First-principles data

CoLi2I4 (I-42m, no. 121) / r2SCAN+U+rVV10 / electric field gradient asymmetry η at the iodine nucleus 0.48 / absolute value of the nuclear quadrupole coupling constant of iodine 413 MHz / highest I NQR frequency 119 MHz